Simulation summary

| compound | method | closest Ni(ads)–Si(surf) contact [Å] | shortest nickel-nickel bond from adsorbate to surface [Å] | closest C(ads)–Si(surf) contact [Å] | closest O(ads)–Si(surf) contact [Å] | r_max(C–C), adsorbate-internal bonds [Å] | carbon–oxygen bond length in the adsorbate [Å] |
|---|---|---|---|---|---|---|---|
| Ni(CH3N(CH3)CH2C(CH3)O) adsorbed on Ni/Si-terminated NiSi(111) | rev-vdW-DF2 | 2.20 | 2.70 | 2.05 | 1.68 | 1.56 | 1.44 |